Calculated properties

Calculations on a Mg dopant on an Ag site in cubic AgCu4Bi (#216) (1 in 4) with rev-vdW-DF2 (remark: doubtful) yield a density of states within about 0.4 eV of the Fermi level of 0.287 states/eV per atom.